Formula & Space group & System & Functional & Remark & Defect formation energy [eV] \\
\hline
TaMoS2Se2 & P3m1 & neutral Se-on-Mo antisite, 24-atom cell, from the pure elements & PBE+D3(BJ) & - & 5.02 \\
Sc3Y2N5 & R-3m & neutral Y monovacancy (VY), 30 atoms per supercell, pure elements as reference & DFT-LDA & - & 9.07 \\
Al4NiPt3 & R3 & neutral H interstitial (H(i)), 32 atoms per supercell, pure elements as reference & r2SCAN meta-GGA & doubtful: it includes the strain energy of another functional's geometry & 0.71 \\
Hf2TiSe6 & C2/m & neutral Se vacancy (next to 1 Hf and 2 Ti), 27-atom cell, from the pure elements & SevenNet-0 (machine-learned potential) & doubtful: it includes the strain energy of another functional's geometry & 1.79 \\
Cd3Hg2Se2Te3 & Cm & neutral Te-on-Se antisite (next to 4 Cd), 30-atom cell, from the pure elements & PBE+D4 & - & 0.14 \\
SnSi5C6 & P3m1 & neutral Si monovacancy (VSi) (site 3 of 5), 48 atoms per supercell, pure elements as reference & WC & doubtful: it includes the strain energy of another functional's geometry & 6.88 \\
Hf3SSe5 & P3m1 & neutral Se-on-S antisite (SeS), 36 atoms per supercell, pure elements as reference & r2SCAN+D3(BJ) & - & 0.48 \\
ordered Si0.5Ge0.5 & Cm & neutral Ge monovacancy (VGe) (site 1 of 6), supercell of 36 atoms, under germanium-rich conditions & LAK & doubtful: it includes the strain energy of another functional's geometry & 3.56 \\
Ta2HfC3 & P-3m1 & neutral Hf monovacancy (VHf), 24 atoms per supercell, pure elements as reference & DFT-LDA & doubtful: it includes the strain energy of another functional's geometry & 6.88 \\
PdPtSi & I-4m2 & neutral Pd monovacancy (VPd), 24 atoms per supercell, pure elements as reference & DFT (PBEsol) & - & 1.69 \\
tetragonal double perovskite GaSr2SbO6 & - & neutral Sb monovacancy (VSb), 40 atoms per supercell, pure elements as reference & PBEsol+D3(BJ) & doubtful: it includes the strain energy of another functional's geometry & 11.69 \\
Ti5Al2C3 & R-3m & neutral C vacancy (site 1 of 2), 40-atom cell, from the pure elements & PET-OMat-S (machine-learned potential) & - & 2.54 \\
niobyl phosphate & P4/nmm & neutral P monovacancy (VP), 28 atoms per supercell, pure elements as reference & DFT (PBE) & - & 15.53 \\
ZnCdMgTe3 & P3m1 & neutral Zn-on-Cd antisite (ZnCd), 24 atoms per supercell, pure elements as reference & DFT (PBE) & - & 0.00 \\
InGa2As3 & Cm & neutral As vacancy (next to 2 Ga and 2 In), 30-atom cell, from the pure elements & PET-OMat-S (machine-learned potential) & - & 2.04 \\
PbSi3C3Sn & - & neutral Sn-on-Pb antisite (SnPb) in a sheet, 32 atoms per supercell, pure elements as reference & DFT (PBEsol) & - & -0.28 \\